(010) 180° domain wall in orthorhombic Pca21 HfO2, with the tetragonal pattern kept and the polar layers in register, under -1% biaxial strain normal to the polar axis
functional: r²SCAN+rVV10
remark: not checked against measurements
domain wall formation energy (DWE): 465.5 mJ/m²
domain-wall migration barrier for a one-step shift of the whole wall, with O staying in its cation tetrahedron: 64.7 mJ/m²
critical field for rigid domain-wall motion at 0 K with oxygen remaining in its cation tetrahedron: 4.0 MV/cm
polarisation jump ΔP across the wall, oxygen not leaving its cation tetrahedron: 114.3 μC/cm²
domain-wall expansion (wall-normal): 9 pm

(110) 180° domain wall in orthorhombic Pca21 ZrO2, with the tetragonal pattern reversed and the polar layers in register
functional: PBEsol
remark: not checked against measurements
domain wall formation energy (DWE): 154.2 mJ/m²
domain-wall migration barrier for a one-step shift of the whole wall, with O staying in its cation tetrahedron: 489.5 mJ/m²
polarisation jump ΔP across the wall, oxygen not leaving its cation tetrahedron: 108.8 μC/cm²

(010) 180° domain wall in orthorhombic Pca21 Hf0.5Zr0.5O2, with the tetragonal pattern reversed and the polar layers in register, which is locally Pbca, cations ordered in planes that alternate along c, at +2% biaxial strain across the polar axis
functional: HSE06 on r²SCAN+rVV10 geometries
remark: not checked against measurements
domain wall formation energy (DWE): 47.2 mJ/m²
domain-wall migration barrier for a one-step shift of the whole wall, with O staying in its cation tetrahedron: 455.1 mJ/m²

180° domain boundary on (21-30) in wurtzite ZnO, stepped IDB* (a kink each 2½ cells), propagating through movement of those kinks, under -4% c-plane biaxial strain
functional: PBEsol
remark: not checked against measurements
domain wall formation energy (DWE): 232.6 mJ/m²
activation energy per unit area for moving the entire domain wall one step: 144.7 mJ/m²
polarisation change across the domain wall: 207.0 μC/cm²